[rSCAN] ZrGe2SiO8 (space group Imm2, No. 44), at a pressure of 4 GPa: effective mass of electrons = 0.34 m0
[GFN1-xTB (tight binding)] ordered Ge0.125Si0.875C (space group P3m1, No. 156): effective mass of electrons = 0.56 m0
[GGA-PBEsol] YTi2NbO8 (space group I-4) (remark: doubtful): effective mass of electrons = 1.53 m0
[r²SCAN] ZrGeO4 (space group R-3m), +1.2% shear strain between [1-100] and [0001]: effective mass of electrons = 0.73 m0